Computed values

densified amorphous SiO2 network, one HF molecule, at one cell's lowest site, centred 2.47 Å from the nearest atom of the undisturbed glass, closest contact H to O 1.57 Å, at rest; r2SCAN+rVV10 (remark: the glass is a bond-switching model); highest harmonic frequency from the guest-only partial Hessian 3320 cm-1; 2nd highest harmonic normal-mode frequency of the gas species with the glass network fixed 930 cm-1; 3rd highest harmonic frequency of the guest (host atoms fixed) 690 cm-1; guest harm. vib. freq. (4th highest, glass fixed) 250 cm-1; guest harm. vib. freq. (5th highest, glass fixed) 180 cm-1; guest harm. vib. freq. (6th highest, glass fixed) 120 cm-1
hydrogenated amorphous silicon carbonitride (SiCN:H) with 21% H (modelled as Si46N32C26H28), one NH3 molecule, at one cell's lowest site, centred 1.57 Å from the nearest atom of the undisturbed glass, closest contact H to H 1.62 Å, at rest; r2SCAN+rVV10 (remark: the glass is a bond-switching model; bonds of the glass change; for the intact gas, which may also react with the glass); guest harm. vib. freq. (7th highest, glass fixed) 990 cm-1; guest harm. vib. freq. (8th highest, glass fixed) 910 cm-1; guest harm. vib. freq. (9th highest, glass fixed) 630 cm-1; guest harm. vib. freq. (10th highest, glass fixed) 460 cm-1; guest harm. vib. freq. (11th highest, glass fixed) 380 cm-1; guest harm. vib. freq. (12th highest, glass fixed) 250 cm-1
Si4O5N2 with an amorphous structure, one H2O molecule, at one cell's lowest site, centred 2.82 Å from the nearest atom of the undisturbed glass, closest contact H to O 2.04 Å, at rest; r2SCAN+rVV10 (remark: a learned potential made the glass; for the intact gas, which may also react with the glass); highest harmonic frequency from the guest-only partial Hessian 3770 cm-1; 2nd highest harmonic normal-mode frequency of the gas species with the glass network fixed 3690 cm-1; 3rd highest harmonic frequency of the guest (host atoms fixed) 1640 cm-1; guest harm. vib. freq. (4th highest, glass fixed) 510 cm-1; guest harm. vib. freq. (5th highest, glass fixed) 430 cm-1; guest harm. vib. freq. (6th highest, glass fixed) 310 cm-1
porous organosilicate glass (SiCOH) with two methyl groups to three Si (modelled as Si27C18O45H54), one Ne atom, at one cell's bottleneck, centred 2.93 Å from the nearest atom of the undisturbed glass, closest contact Ne to H 2.93 Å, at the transition state; r2SCAN+rVV10 (remark: the glass is a bond-switching model; what the saddle joins is unconfirmed; a lower path may be missing); highest harmonic frequency from the guest-only partial Hessian 30 cm-1